Ba6ZrS8 (space group Fm-3m, #225) by r2SCAN+rVV10 → G 26 GPa, Young's modulus E 65 GPa
Hg8Cd3CrTe12 (space group P1, #1) by r2SCAN+rVV10 (remark: the magnetic order is undecided) → largest atom-resolved magnetic moment 3.63 Bohr magnetons, saturation magnetisation μ_0M_s 0.06 T, min(E_non-FM) − EFM 1 meV per magnetic atom